Simulation summary

With r2SCAN+D3(BJ), we obtain for Ag in #229 (+3.6% uniaxial strain along [001]) a D(E) averaged from about 0.2 eV below to about 0.2 eV above EF of 0.264 states/eV per atom, an average Fermi velocity of 14.53 10⁵ m/s and a uniaxial normal stress (compression negative) of -1.275 GPa.
Calculations on TiCu2Ga5 in I4/mmm (-0.5% biaxial strain in the (001) plane) with r²SCAN yield a D(E) averaged from about 0.2 eV below to about 0.2 eV above EF of 0.261 states/eV per atom, a strain energy of 0.345 meV/atom and an average in-plane stress (tensile positive) of -0.831 GPa.
With LDA, we obtain for Nb4 Ti1 in #12 a D(E) averaged from about 0.2 eV below to about 0.2 eV above EF of 1.501 states/eV per atom.
With SCAN, we obtain for Ag3 Cu3 Sn2 in #160 (at 6 GPa) a D(E) averaged from about 0.2 eV below to about 0.2 eV above EF of 0.207 states/eV per atom.